formula	space group	system	theory	remark	result
SiCl4* on the Si-terminated RhSi(011) surface (MnP structure type, axes b < a < c)	-	-	rev-vdW-DF2	this method missed its lab check on binding energies	harmonic Gibbs free energy of adsorption at 10 Pa and 200 °C 0.74 eV; harmonic Gibbs free energy of adsorption at 10 Pa and 300 °C 0.97 eV; harmonic Gibbs free energy of adsorption at 10 Pa and 400 °C 1.19 eV
*BBB → *B2 + *B over Ru(0001)	-	-	r2SCAN+rVV10//rev-vdW-DF2	not checked against measurements	energy change of the surface reaction, each species adsorbed on its own 0.36 eV
gas-phase F-loss channel [CF3CH2OCF2CHF2]⁺ → [CHF2CFOCH2CF3]⁺ + F	-	parent molecule: 1,1,2,2-tetrafluoroethyl 2,2,2-trifluoroethyl ether	ωB97M-V//ωB97X-D3(BJ)	not checked against measurements	dissociation energy D_0 1.69 eV
gaseous TaCl4(OSiH3)	-	name: tetrachloro(siloxo)tantalum	ωB97M-V without VV10//ωB97X-D3(BJ)	-	μ_tot 2.68 D
bare Ir(111)	-	surface Ir atom (bonded to 9 Ir, and to B of the adsorbate; 0.1 Å above the adsorbate-free surface's top heavy atom; one of 2 alike) beside the adsorbed product of the step BCl3 → BCl2* + Cl*, coverage 0.98 per nm²	PBEsol ΔSCF on r2SCAN+rVV10 geometries	its lab check passed, but had no case like this; the product may have lower forms	Ir 4f7/2 XPS peak position on a Fermi-referenced binding-energy scale calibrated with one measured line 60.31 eV; Ir 4f7/2 relative binding energy (substrate line set to zero) -0.50 eV
monoclinic HfO2	P21/c	interstitial H, charge +1, no free-carrier scattering, 1e20 defects/cm³, 300 K, relaxation-time approximation	PBEsol (partly with r2SCAN force constants) + T-matrix and Boltzmann transport	the same calculation in r2SCAN missed its lab check on dopants that give free carriers; the defect's scattering is probably a little low; the host's anharmonic force constants fit less well than usual	frequency below which phonons carry 50% of the heat 2.2 THz; phonon mean free path ℓ at which the normalised accumulated κ is 50% 43 nm
a-In-Ga-O (cation ratio In:Ga = 1:1)	-	In atom (neighbours O at 2.12, 2.14, 2.22, 2.26, 2.29 and 2.40 Å; nearest metal In at 3.08 Å; 4.91 Å from the defect) at an O vacancy (charge +1; the missing O was bonded to 1 In and 2 Ga; nearest metals Ga at 1.7 Å, Ga at 1.8 Å, In at 2.5 Å, In at 3.5 Å and In at 3.8 Å)	LAK on r2SCAN geometries	not checked against measurements; a learned potential made the glass; the isotropic part lacks core polarization; this form is never the stable one in HSE06	a_iso(¹¹⁵In) 129 MHz; A_min(¹¹⁵In) (hyperfine principal value of smallest magnitude) 126 MHz; ¹¹⁵In hyperfine coupling tensor principal component (intermediate in magnitude) 126 MHz; principal ¹¹⁵In hyperfine coupling constant of greatest magnitude 134 MHz
Te-substituted Pca2₁ ZrO2, 12.5% of cation sites	-	relaxed lattice parameters and positions (zero stress), one Zr28Te4O64 SQS, no configurational averaging	PBEsol	not checked against measurements	⟨ε∞⟩ 5.84
N2 on S's site in free-standing monolayer 2H-MoS2	-	-	r2SCAN+rVV10	-	preferred charge state when the Fermi level lies at the middle of the band gap 0.00 e
Gd,Nb co-doped antipolar orthorhombic Pbca HfO2 with 6.25% Gd and 6.25% Nb on the cation sites	-	relaxed lattice parameters and positions (zero stress), one Hf28Gd2Nb2O64 SQS, no configurational averaging	r2SCAN+rVV10	-	cell volume normalised by the number of cation sites 33.18 Å3
amorphous In-Ga-Zn oxide (In:Ga:Zn = 4:2:3)	-	In atom (bonded to 5 O; 2.33 Å from the defect) at interstitial H (charge -1; as a hydroxyl; nearest metals In at 2.3 Å, In at 2.5 Å, Zn at 2.5 Å, In at 2.6 Å and In at 2.8 Å)	r2SCAN	not checked against measurements; a learned potential made the glass; metals trap two of the electrons, and in HSE06 such forms are almost never as stable as charge +1; without the cell's charged background, about 0.2 eV higher per unit of positive charge; with the core hole its sign may differ	In 1s binding energy shift in the initial-state approximation, relative to the In mean in the pristine film 0.34 eV; initial-state chemical shift of the In 1s XPS binding energy from the same atom's defect-free value 0.41 eV
amorphous phase of In-Ga-Zn-O with 2:1:1 cation stoichiometry	-	O atom (bonded to 2 In and 1 Ga; 2.57 Å from the defect) at interstitial H (charge +1; as a hydroxyl; nearest metals Zn at 2.4 Å, Ga at 2.5 Å, In at 2.7 Å, Zn at 2.8 Å and Ga at 3.1 Å)	LAK on r2SCAN geometries	such values missed their lab check; a learned potential made the glass	¹⁷O quadrupolar coupling constant C_Q 3.18 MHz